DFT results

Ni2Co3S8 (space group P63mc) by r2SCAN meta-GGA → largest magnetic moment from the spin density integrated over an atomic sphere 0.24 μ_B, average spin splitting in the highest 1 eV of occupied states 0.008 eV, average spin splitting within 1 eV above the conduction band minimum 0.006 eV, maximum current spin polarization 0.0 %, altermagnetic stabilisation energy, min E_other − min EAM 0.2 meV per magnetic atom
NbCrAlO6 (space group P42nm, #102) by r2SCAN with spin–orbit coupling → orbital magnetic moment of chromium with spins along c -0.032 μ_B, m_orb(Cr) for M ∥ a -0.032 μ_B
Mg4LaSr3 (space group P4/mmm, #123) by r2SCAN meta-GGA → volume scaling exponent of the magnetic moment 1.38, incompressibility K 22.8 GPa
Zn2Rh9Fe (space group P4/mmm, #123) by r2SCAN meta-GGA → worst-axis ρ0λ 9.90 ×10⁻¹⁶ Ω m², degree of transport spin polarisation 20 %
Hg2Mn2SF6 (space group Fd-3m) by r2SCAN+U → bulk modulus 90 GPa
CuBa2F6 (space group Cmce, #64) by HSE06 hybrid DFT → calculated energy gap 4.75 eV
C17H16O2S (space group P-1, #2) by r2SCAN+rVV10 → electron DOS effective mass 8.5 m0, effective density of states in the conduction band at 300 K 6.2e+20 cm^-3, gap to the next-higher conduction band 0.00 eV, effective mass (holes) 26 m0, effective hole mass for density of states calculations 11 m0, hole effective density of states (Nv) at 300 K 9.4e+20 cm^-3
Ga2AuPd8 (space group Immm, #71) by r2SCAN meta-GGA → zz component of the Ga electric-field-gradient tensor in its principal axis system -3.18 ×10²¹ V/m², (Vxx − Vyy)/Vzz at the Ga site 0.45, Ga quadrupolar coupling constant CQ (absolute value) 13.2 MHz, highest-frequency Ga NQR line 6.80 MHz
Ga3Sc (space group R-3m, #166) by r2SCAN meta-GGA → volume-normalized absorption cross section of a small nanosphere in water (400–700 nm) 9.7 μm²/μm³, volume-normalized absorption cross section of a small nanosphere in water (700–1350 nm) 3.0 μm²/μm³
Tl4Pa3SbO12 (space group Im-3m) by r2SCAN meta-GGA → ⟨V_Bader⟩(Tl) 24.4 Å3, ⟨V_Bader⟩(Pa) 15.3 Å3, ⟨V_Bader⟩(Sb) 9.6 Å3, ⟨V_Bader⟩(O) 13.6 Å3
Mo10Na6O33 (space group P-1, #2) by r2SCAN with spin–orbit coupling → VB spin splitting 0.00 meV, k-linear spin-splitting coefficient of the valence band 0.00 eV Å, spin splitting of the conduction band 0.00 meV, spin-splitting parameter α of the conduction band 0.00 eV Å
Tb2Mn12P7 (space group P-6) by r2SCAN meta-GGA (remark: metallic, and in good metals electrons carry most of the heat) → bulk/shear modulus ratio 1.15, compressional wave velocity 5.37 km/s, transverse speed of sound 3.41 km/s, mean sound velocity vm 3.75 km/s, characteristic Debye temperature Θ 461 K, κph,min 1.2 W m⁻¹ K⁻¹
Pt3Rh2Cr (space group Fddd, #70) by r2SCAN meta-GGA → largest magnetic moment from the spin density integrated over an atomic sphere 2.96 μ_B
LaSbAs2 (space group Cm, #8) by r2SCAN+rVV10 → number of 5d electrons per lanthanum atom in filled states 2.0, number of 4f electrons per lanthanum atom in filled states 0.2, La 4f-band center vs. EF (occupied states) -1.57 eV, number of 5s electrons per antimony atom in filled states 1.6, Sb 5s-band center vs. EF (occupied states) -9.62 eV, number of 5p electrons per antimony atom in filled states 2.9
ZnCuCoLa2 (space group P21/m, #11) by r2SCAN meta-GGA → average net Bader charge per La atom 1.11 e, average net Bader charge per Co atom -1.01 e, average net Bader charge per Cu atom -0.92 e, average net Bader charge per Zn atom -0.29 e
Cr5InSe8 (space group C2/m, #12) by r2SCAN shifted to the HSE06 gap → n at 589 nm along the indicatrix axis 18° from the crystallographic c axis 3.09, refractive index for 589 nm light polarised parallel to the b-axis 3.56, refractive index for 589 nm light polarised at an angle of 33° to the a-axis 3.97
ZnZr3Hf2 (space group P4/mmm, #123) by r2SCAN meta-GGA → real part of the dielectric constant at a wavelength of 633 nm -5.4, imaginary part of the dielectric function at 633 nm 21
CsP4N7 (space group Pnma, #62) by r2SCAN meta-GGA → number of 5p electrons per cesium atom in filled states 6.0, occupied Cs 5p band center relative to the valence band maximum -6.52 eV, number of 3p electrons per phosphorus atom in filled states 1.5, occupied P 3p band center relative to the valence band maximum -7.35 eV, number of 2p electrons per nitrogen atom in filled states 4.3, occupied N 2p band center relative to the valence band maximum -3.91 eV
InSn2Te3 (space group Immm) by r2SCAN+rVV10 → formation energy -0.31 eV per atom
Co3Pt (space group Pmmn) by r2SCAN meta-GGA → 44 component of the elastic stiffness tensor in Voigt notation 70.6 GPa, 55 component of the elastic stiffness tensor in Voigt notation 88.8 GPa, 66 component of the elastic stiffness tensor in Voigt notation 98.6 GPa
SrAuBi3 (space group Pmn21) by r2SCAN+rVV10 → perceptual lightness L* 79, a* -3, CIE 1976 b* coordinate 4, CIELAB chroma C* 5
Zn2Pd3Sr2 (space group C2/m, #12) by r2SCAN meta-GGA → R(450 nm) 44 %, R(550 nm) 47 %, R(633 nm) 52 %, R(650 nm) 53 %
RbMnCmWO6 (space group P21, #4) by r2SCAN+U → formation energy -2.60 eV per atom
TiMnCaSrO6 (space group P21, #4) by r2SCAN+U → largest magnetic moment from the spin density integrated over an atomic sphere 2.53 μ_B, altermagnetic stabilisation energy, min E_other − min EAM -0.2 meV per magnetic atom